Compound & Symmetry & Functional & Valence spin splitting [meV] & Valence spin splitting coefficient α [eV Å] & Conduction spin splitting [meV] & Conduction spin splitting coefficient α [eV Å] \\
\hline
C13H12AgN3O3 & P-1 & r2SCAN + SOC & 0.00 & 0.00 & 0.00 & 0.00 \\